Computed values

## monoclinic Ba4AgGe (barium silver germanide) [C2/c, No. 15]
DFT (r2SCAN) results
charge-current spin polarization Pj: 9 %

## C28H14I2N4S12 [P-1]
r²SCAN+rVV10 results
charge-current spin polarization Pj: 29 %

## monoclinic intermetallic Ba4AuSn [C2/c, No. 15]
DFT (r2SCAN) results
charge-current spin polarization Pj: 1 %